Calculations on Lu2NiIr3 in R-3m with PBE yield an average volume per atom of 16.9 Å³ per atom. Calculations on LaTe3 in Cmcm with r2SCAN+rVV10 yield a net magnetization of 0.00 μB/atom. Calculations on Sr6Ni3N in P-3m1 with r²SCAN yield a calculated bandgap energy of 0.00 eV. With r²SCAN, we obtain for GdCu3S3 in R-3 a mass density of 5.95 g cm⁻³, a formation energy with respect to competing phases of 2 meV atom⁻¹ and a cohesive energy (E_coh) of 4.51 eV atom⁻¹. Experiment gives GdCu3S3 (monoclinic) a density of 5.8 g/cm³ (X-ray). Calculations on Sr2Cu3Ga in P6/mmm with r²SCAN yield a mass density of 5.25 g cm⁻³, a formation energy with respect to competing phases of 68 meV atom⁻¹, a cohesive energy (E_coh) of 3.16 eV atom⁻¹ and a DOS(E_F) of 0.50 per eV per atom. Calculations on Sc5As3P in P4/nmm with r²SCAN yield an average volume per atom of 20.0 Å³ per atom. Calculations on Cs2NaBiCl6 in Fm-3m with HSEsol yield an enthalpy of formation of -1.73 eV atom⁻¹. Calculations on CaThF6 in P-6 with r²SCAN yield an enthalpy of formation of -4.36 eV atom⁻¹. With HSE06, we obtain for RbEr(SO4)2 in R32 (remark: 4f levels left out) a calculated smallest direct band-gap energy E_g,dir of 7.75 eV. Calculations on Ba2CeWO6 in Fm-3m with r²SCAN yield an enthalpy of formation of -3.03 eV atom⁻¹. Calculations on rhombohedral HoOF with HSE06 (remark: 4f levels left out) yield a calculated bandgap energy of 6.80 eV. Calculations on LiCa2Ga in Pmma with r²SCAN yield an average volume per atom of 29.2 Å³ per atom.